Q: What does r2SCAN on HSE06 geometries give for V(O)-F(O) in corundum (alumina) (charge 0, spin 1/2, about C1 symmetry, nucleus: Al with 5 O at 1.88 to 2.01 Å, 2.71 Å from the atom with the most spin)?
A: The quadrupole coupling eQVzz/h of ²⁷Al is -6.72 MHz and the net spin on the atom (in its Voronoi cell) is 0.191 electrons.

Task: estimate the PBEsol on HSE06 geometries result for V(Al)-O(N) in wurtzite aluminum nitride (charge +1, spin 3/2, about Cs symmetry, nucleus: Al with 4 N at 1.87 to 1.88 Å, 1.88 Å from the atom with the most spin, mean of 2 alike, the higher in isotropic coupling's size of 2 such) (remark: a state with opposed spins is lower; the ground state is unsure; the sign means little, as η is near 1).
Answer: quadrupole coupling eQVzz/h of ²⁷Al -2.74 MHz